Bi2SeSTe (Cm) | HSE06+D3(BJ) | Bi2Se2Te–Bi2S2Te mixing energy (R-3m endmembers as reference): 0.200 meV per atom